Computed values

formula  case  method  remark  zinc-67 quadrupolar coupling C_Q [MHz]
melt-quenched amorphous InGaZnO4 (quench rate 3 K/ps)  Zn atom (bonded to 4 O and 1 H; to 4 O without the defect; 1.85 Å from the defect) at an O vacancy holding two H (charge 0; as two H on metals; the missing O was bonded to 3 Ga; nearest metals Ga at 1.6 Å, Ga at 2.1 Å, Ga at 2.8 Å, Ga at 2.9 Å and Zn at 3.3 Å)  HSE06 on r2SCAN geometries  such values missed their lab check; a learned potential made the glass; includes a lasting rearrangement of the glass; the sign means little, as η is near 1  -14.6